compound	system	method	remark	initial-state O 1s binding-energy shift (relative to its element's mean in the defect-free film) [eV]
amorphous InGaZnO4 of low density (5.53 g/cm³)	O atom (neighbours Ga at 1.86 Å (which has 4 O), Zn at 1.93 Å (4 O), In at 2.05 Å (5 O)), defect-free, quenched sample 3	r2SCAN meta-GGA	not checked against measurements; a learned potential made the glass	-0.26